Calculated properties

MgCrF5 (C2/c) (spins up-down-up-down) was studied in PBEsol, where its calculated band gap equals 1.6 eV.